First-principles data

When Ti<sub>3</sub>NbN<sub>4</sub> (P3m1, no. 156) is calculated with r2SCAN meta-GGA, the formation energy is -1.8 eV per atom.
When ZnIn2SnN4 (Pmn21) is calculated with HSE06 hybrid DFT, the theoretical least direct gap is 1.02 eV.
When Cs2AlOHF5 (C2/m) is calculated with r2SCAN+rVV10, the bulk modulus is 34 GPa.
When the scandium zinc boride Sc2ZnB6 (P6/mmm, no. 191) is calculated with DFT (PBEsol), the formation energy is -0.5 eV per atom.
We ran r2SCAN meta-GGA on CdCr<sub>2</sub>Te<sub>4</sub> (Fd-3m, no. 227) and found that its shear modulus is 23 GPa and its Young's modulus is 60 GPa.
When Cu7S3Cl4 (P3m1) is calculated with r2SCAN meta-GGA, the least plasma energy over polarisations is 0.27 eV, the ratio of the second-greatest to the greatest of the three principal plasma energies is 1, the share of sunlight that a flat surface absorbs is 63 %, the transmittance of daylight through a film 200 nm thick is 17 %, the plasmonic quality −ε1/ε2 at 555 nm is 0.00 and the reflectance at 555 nm is 5 %.
We ran r2SCAN meta-GGA on the (012) surface of ZrTi<sub>3</sub> (Pmmn, no. 59) and found that its work function is 3.9 eV.
We ran HSE06 hybrid DFT on Cu2S (P6122) and found that its net magnetic moment is 0.0 μB per atom.
When the (11-20) surface of ZnPtO3 (R3c) is calculated with r2SCAN meta-GGA, the surface energy is 1.9 J/m².
When HfZr2TiN4 (P4/mmm) is calculated with r2SCAN meta-GGA, the bulk modulus is 267 GPa.
We ran r2SCAN meta-GGA on Ti<sub>2</sub>Re (I4/mmm, no. 139) and found that its formation energy is -0.3 eV per atom.
When Ni9O10 (P-1) is calculated with r2SCAN+U, the bulk modulus is 189 GPa.